self-standing CeO$_2$(110) film of 8 cationic layers derived from the bulk Fm-3m fluorite structure, H$_2$O coverage of 2 per 42 Å² on each side
functional: PBEsol on r²SCAN+rVV10 geometries
remark: not checked against measurements
energy relative to the bulk cubic (fluorite, Fm-3m) phase and free H2O at 0 K: 122.4 meV per cation

gas-phase dissociative electron attachment e⁻ + NiH(acac) → NiH + acac⁻, acac: acetylacetonato
functional: B2GP-PLYP-D3(BJ)//ωB97X-D3(BJ)
remark: not checked against measurements; spin-contaminated
thermochemical reaction threshold ΔE(0 K): 1.22 eV

Y-doped polar orthorhombic Hf$_{0.5}$Zr$_{0.5}$O$_2$ (Pca2₁) with Y on 6.25% of cation sites and charge-compensating vacancies on 1.56% of O sites, (001) film, +1% biaxial strain, one Hf$_{15}$Zr$_{15}$Y$_2$O$_{63}$ SQS
functional: r²SCAN+rVV10
volume per cation: 34.33 Å³
average anion off-centering along the polar direction, relative to the fluorite sites: 0.263 Å
mean in-plane stress (tensile positive): 4.3 GPa

Ge + Os system (two neutral atoms in free space), lowest-energy state found, classical scattering from the repulsive branch, as a function of c.m. collision energy
functional: scalar-relativistic Hartree-Fock
remark: not checked against measurements
momentum-transfer cross section at 100 eV: 4.70 Å²
momentum-transfer cross section at 300 eV: 3.00 Å²
momentum-transfer cross section at 1000 eV: 1.69 Å²
momentum-transfer cross section at 3000 eV: 0.952 Å²

bare Mo(110), reaction Ru(EtCp)(NC4H4) → Ru(EtCp)* + NC4H4* (Ru(EtCp)(NC4H4) = (ethylcyclopentadienyl)(pyrrolyl)ruthenium), 1.12 nm² cell
functional: r²SCAN+rVV10
remark: not checked against measurements
reaction energy from the separated reactants to the adsorbed products, with the surface annealed: -4.67 eV

the gas-phase ion-pair formation e⁻ + FeCl(CO) → Fe(CO)⁺ + Cl⁻ + e⁻
functional: PBE0-D3(BJ)//ωB97X-D3(BJ)
remark: not checked against measurements
thermochemical reaction threshold ΔE(0 K): 8.01 eV

YIrSi$_3$ (I4mm, No. 107), relaxed using the r2SCAN functional
functional: LAK
ballistic conductance per unit area across the (001) plane: 0.369 ×10¹⁵ S/m²
ballistic conductance per unit area across the (100) plane: 0.352 ×10¹⁵ S/m²
ballistic conductance per unit area across the (110) plane: 0.357 ×10¹⁵ S/m²
ballistic conductance per unit area across the (101) plane: 0.371 ×10¹⁵ S/m²
ballistic conductance per unit area across the (111) plane: 0.360 ×10¹⁵ S/m²

substitutional Al on an Ga site near the amorphous Al$_2$O$_3$/amorphous InGa$_3$Zn$_2$O$_8$ interface, 0.3 Å into the amorphous InGa3Zn2O8 from interface 1, at a site bonded to 4 O, Fermi level at the VBM of amorphous InGa3Zn2O8, against fcc Al and α-Ga
functional: HSE06
remark: one site in one model; a hybrid's energy for a metal is a doubtful reference; not checked against measurements
defect formation energy in charge state 0: -2.69 eV

H-terminated Si(100)-(2×1) (initially one H per dimer atom) with 5.1 H atoms per nm² replaced by Br, recoil ejection of Br from the surface, single trajectory, topmost Br bonded to 1 surface Si atom and given 4.909 eV of kinetic energy along the outward normal, 1.18 nm² supercell, T = 0 K
functional: r²SCAN molecular dynamics
maximum restoring force on the Br atom: 2.33 eV/Å
outward z-displacement of Br at max. force: 0.74 Å
trajectory angle to the surface normal upon detachment of the bromine: 18 deg
in-plane kinetic energy of Br on leaving the surface: 0.05 eV
substrate kinetic energy as the bromine atom escapes from the surface: 0.60 eV
largest substrate-atom displacement u$_{max}$ at the instant the emitted Br gets clear: 0.33 Å

O-precovered Rh(211) (16.9 O per nm²) with adsorbed O$_2$, slab cell with a surface area of 1.07 nm²
functional: rev-vdW-DF2
remark: the surface itself rearranges; the layer rearranges into a higher form than its reference, and a lower one may exist; the layer has a lower arrangement that the search missed; may include a further rebuilding of the surface; the layer is metastable
total net Bader charge summed over the adsorbate atoms: -0.53 e
adsorption-induced work function change: -0.48 eV
highest harmonic vibrational frequency of the adsorbate: 929 cm^-1

alpha-aluminum oxide (R$\bar{3}$c, No. 167), missing Al atom ($\mathrm{V_{Al}}$), charge +1, spin 1, about C1 symmetry, nucleus: Al with 6 O at 1.81 to 2.00 Å, 1.93 Å from the atom with the most spin
functional: DD-PBE0 on HSE06 geometries
remark: the state is in doubt
aluminum-27 nuclear quadrupole coupling eQV_zz/h: 4.37 MHz
spin-up minus spin-down electron count in the atom's Voronoi cell: -0.007 electrons

Ta in place of Hf paired with N in place of O at the 180° domain wall on (010) in polar orthorhombic (Pca21) Hf0.5Zr0.5O2, sign change of the tetragonal order parameter at a locally Pbca wall, polar sheets in register, layer-by-layer cation order along c, charge 0 defect at (x, y, z) = (0, 0, 0) and (0.25, -0.25, 0.25) of the nonpolar parent cell, 3-fold O site, one such defect every 53 Å² of wall, O crosses the metal plane during wall migration
functional: r²SCAN on r²SCAN+rVV10 geometries
remark: not checked against measurements
E$_a$ for the wall step through the defect, easier direction: 0.794 eV
energy barrier for the DW to step through the point defect, hard direction of motion: 0.904 eV
E$_a$ for domain-wall motion past the defect (overall, easy direction): 0.861 eV
ΔE$_{barrier}$ for the DW to pass the defect, overall, harder direction: 0.904 eV
activation energy for motion of an equal area of pristine domain wall: 0.774 eV

ordered Hf$_{0.5}$Zr$_{0.5}$O$_2$ (P$\bar{1}$, No. 2), Na dopant on a Zr site ($\mathrm{Na_{Zr}}$), alloy with an ordered atomic arrangement
functional: r2SCAN
remark: this charge state isn't settled
closest sodium–oxygen distance, charge state +1: 2.05 Å
displacement of Na from the lattice site in charge state +1: 0.71 Å
closest sodium–oxygen distance, charge state -1: 2.18 Å
displacement of Na from the lattice site in charge state -1: 0.21 Å
closest sodium–oxygen distance, charge state -2: 2.21 Å
displacement of Na from the lattice site in charge state -2: 0.06 Å

the reaction CCHCH(C)O* → CCHO* + CHC* on Ir(211)
functional: r²SCAN+rVV10//rev-vdW-DF2
remark: the same calculation in rev-vdW-DF2 missed its lab check
intrinsic activation energy of the surface step, from the adsorbed reactant: 0.74 eV

an adlayer of atomic C on Mo/Si-terminated tetragonal MoSi2(110), 1.25 nm² cell
functional: rev-vdW-DF2
remark: the surface itself rearranges; lies above a mixture of thinner and denser layers in rev-vdW-DF2
Φ(θ = 5.6 nm⁻²): 5.43 eV
mean atoms-in-molecules (Bader) net charge per adsorbate at 5.6 per square nanometre: -1.99 e

tungsten (Im$\bar{3}$m, No. 229), solute Si atoms
functional: optB86b-vdW on r²SCAN geometries
remark: the same calculation in r2SCAN missed its lab check on differences between solutes
equilibrium activation energy for diffusion by the vacancy mechanism, relative to its most stable site: 4.81 eV

bare Ru(0001), reaction CoCp(CO)2 → Co(C5H5)(CO)* + CO* (CoCp(CO)2 = dicarbonyl(cyclopentadienyl)cobalt) at a full inhibitor layer of acetylacetone (enol) (bound by Hacac → C5H7O2* + ½ H2; 2.5 per nm²), 1.57 nm² cell
functional: r²SCAN+rVV10
remark: not checked against measurements; the inhibitors move aside, over an unknown barrier; the top may be a constrained point on the way into the layer
ΔE$_{TS}$ (vs. separated reactants): 0.19 eV

bare Mo(110) versus amorphous Si$_3$N$_4$ with 4.3 NH$_2$ and 4.3 NH per nm², initial uptake of MoO2Cl2 after the inhibitor 2,2,6,6-tetramethyl-3,5-heptanedione (enol) (100 Pa; a full layer wherever it stays), partial pressure of the precursor: 10 Pa
functional: transition-state theory on optB88-vdW//r²SCAN+rVV10 (no better than guessing on published processes)
remark: r2SCAN+rVV10 missed its lab check on sticking probabilities; first steps on ideal surfaces, not a film's selectivity; one patch of a glass that a learned potential made; the slab has a lower form; this approach missed its lab check on selectivity; uptake on Mo(110) may be too high
log10 of the uptake selectivity for Mo(110) over Si$_3$N$_4$ (ratio of rates) at 250 °C: 17.0
log10 of the uptake selectivity for Mo(110) over Si$_3$N$_4$ (ratio of rates) at 400 °C: 14.1
log10 of the uptake selectivity for Mo(110) over Si$_3$N$_4$ (ratio of rates) at 550 °C: 12.3

aqueous [NbO(C6H4O2)(OH)2(H2O)]⁻, distorted octahedral, singlet, ligand bound by 2 phenolic O; ligand, in any protonation state: catecholate
functional: ωB97M-V/SMD//B3LYP-D4 with no outer waters
Wiberg bond order from Nb to the ligand's phenolic O: 0.56
WBI for the terminal Nb–oxo bond: 1.73
Nb–OH Wiberg bond index (min): 0.78
largest Wiberg index between niobium and any coordinated OH⁻: 0.79
Wiberg index of the niobium–water bond: 0.14

the reaction Ti(NH3)Cl4* → Ti(HCl)(NH2)Cl3* on N/Ti-terminated TiN(100)
functional: harmonic transition-state theory on rev-vdW-DF2
remark: this method missed its lab check on barriers
log10 k$_f$(200 °C) in s⁻¹: -2.2
log10 k$_f$(300 °C) in s⁻¹: 0.3
log10 k$_f$(400 °C) in s⁻¹: 2.0
lg(k$_{rev}$/s⁻¹) at 300 °C: 10.7

amorphous In-Ga-Zn oxide (In:Ga:Zn = 2:1:1), In atom (bonded to 5 O; to 6 O without the defect; 2.95 Å from the defect) at interstitial H (charge +1; as a hydroxyl; nearest metals Ga at 2.5 Å, In at 2.7 Å, In at 3.0 Å, In at 3.3 Å and Zn at 3.5 Å)
functional: HSE06 on r²SCAN geometries
remark: such values missed their lab check, which had only other elements; a learned potential made the glass
¹¹⁵In quadrupole coupling C_Q (eQV_zz/h): 315 MHz

hydroxylated h-La$_2$O$_3$(0001) (10.0 OH nm⁻²), band of the O-H stretch of weakly hydrogen-bonded OH bonded to three La (one mode per cell), 1.2 nm² per periodic cell
functional: rev-vdW-DF2
remark: not checked against measurements; one of several forms of this termination
absolute IR intensity A per cell (E-field perpendicular to the surface): 6.0 km/mol

the gas-phase reaction Si(nBu)F3 → SiHF3 + C4H8, C4H8: 1-butene
functional: ωB97M(2)//PBE0-D3(BJ)
remark: not checked against measurements
ΔH$_{rxn}$ at 298 K: 135.7 kJ mol⁻¹

clean RuAl(110) slab, surface Ru atom (bonded to H, 6 Al and 4 Ru, and to Si of the adsorbate; 0.1 Å above the adsorbate-free surface's top heavy atom) beside reacted SiH2I2 (split into SiH (on Ru), H (on Ru), I (on Ru) and I (on Al and Ru)), areal coverage of 1.00 per square nanometer
functional: PBEsol ΔSCF on r²SCAN+rVV10 geometries
remark: its lab check passed, but had no case like this; its calibration, in a metal, may not carry over; other products may be lower
Ru 3d5/2 core-level binding energy relative to E$_F$ (calibrated against one experimental peak): 279.02 eV

YNiB$_4$ (I4/mmm, No. 139), relaxed using the r2SCAN functional
functional: LAK + Boltzmann transport with a constant relaxation time
remark: the same calculation in r2SCAN missed its lab check on Hall coefficients for a constant mean free path; a component's sign depends on the scattering that is assumed
low-field Hall coefficient R$_0$ for H ∥ a at T = 295 K: 2.33 ×10⁻¹⁰ m³/C
ordinary Hall coefficient R$_0$ in the low-field limit (T = 295 K, H ∥ c, negative for electrons): -13.5 ×10⁻¹⁰ m³/C
directional mean of the ordinary Hall coefficient for ω$_{cτ}$ ≪ 1 at 295 K (R$_H$ < 0 for electrons): -2.94 ×10⁻¹⁰ m³/C

single Ta atom adsorbed on Cu(100)
functional: r²SCAN+rVV10
remark: this method missed its lab check on metal adatoms; functionals disagree on its spin
adsorption energy relative to the free atom (negative = bound): -4.597 eV

gas-phase dissociative electron attachment e⁻ + AlCl3(SMe2) → AlCl2(SMe2)⁻ (as loosely held pieces) + Cl
functional: ωB97M-V//ωB97X-D3(BJ)
remark: not checked against measurements
thermochemical reaction threshold ΔE(0 K): 3.50 eV

polar orthorhombic (Pca21) Hf0.5Zr0.5O2 with Y on 12.5% of the cation sites and compensating vacancies on 3.12% of the O sites, (001) film at 0% biaxial strain, one quasi-random Hf14Zr14Y4O62 cell
functional: r²SCAN+rVV10
effective coordination of Y atoms: 6.8
average bond length of Y: 2.287 Å
effective coordination of Hf atoms: 6.5
average bond length of Hf: 2.121 Å
effective coordination of Zr atoms: 6.6
average bond length of Zr: 2.143 Å

sphalerite-structure AlN:(Ca,Hf) with 16.7 at.% Ca and 16.7 at.% Hf relative to all cations, zero pressure, one Al$_{32}$Ca$_8$Hf$_8$N$_{48}$ SQS
functional: HSE06 on r²SCAN+rVV10 geometries
remark: this method missed its lab check
calculated bandgap energy (counting any defect levels): 2.92 eV

TiSi2 (Fddd), slip by [010] on (101), between atomic planes 1.04 Å apart, axes b < a < c
functional: r2SCAN
remark: not checked against measurements
unstable stacking fault energy γ$_{usf}$ with relaxation only normal to the slip plane: 2646 mJ/m²
fractional slip displacement at the energy maximum, relaxed only along the plane normal: 0.5
ideal shear strength (atoms relaxed only normal to the slip plane): 27.61 GPa

gas-phase dissociative electron attachment e⁻ + tBuNH2 → tBu + NH2⁻, parent molecule: tert-butylamine
functional: r²SCAN-D4//ωB97X-D3(BJ)
remark: not checked against measurements
thermochemical reaction threshold ΔE(0 K): 2.65 eV

SiO$_2$ (amorphous, surface OH: 4.1 nm⁻²), band of the C-H stretch of CH bonded to two C and Hf (5 modes per cell) at the reacting site before the step O-H* + O-Hf(C5H5)(NMe2)2* → (O)2Hf(C5H5)(NMe2)* + HNMe2 (earlier: HfCp(NMe2)3 binds at O-H and loses NMe2 as HNMe2), 1.5 nm² per periodic cell
functional: PBEsol
remark: not checked against measurements; one small patch, and a learned potential made the glass; rough, from few k-points
IR intensity per cell summed over both in-plane directions: 6.3 km/mol